DFT results

Compound, Case, Method, Remark, Segregation energy from the same sort of site in bulk NiSi (negative if bound) (most stable site) [eV]
substitutional Cu (Ni site) at the (011) twin boundary of NiSi in the MnP structure, 1.51 solute atoms per nm², DFT (r2SCAN), not checked against measurements, -0.30